## In-Ga-O in the amorphous phase (In:Ga at. ratio 1:2), O atom (neighbours Ga at 1.95 Å (which has 5 O), In at 2.10 Å (6 O), In at 2.11 Å (6 O); 3.62 Å from the defect) at an O vacancy (charge 0; the missing O was bonded to 2 In and 1 Ga; nearest metals Ga at 1.6 Å, In at 1.9 Å, In at 2.4 Å, Ga at 3.0 Å and Ga at 3.4 Å), broadening of 1 eV, energy axis shifted so the ZnO peak matches experiment
r²SCAN with half a core hole results
remark: not checked against measurements; a learned potential made the glass
cross section at the 1st of 3 maxima in the O K-edge NEXAFS spectrum: 0.96 Mb
O K-edge absorption cross section at the 2nd of 3 peaks: 1.11 Mb
photoabsorption cross-section σ at the 3rd of 3 O K-edge peaks: 0.91 Mb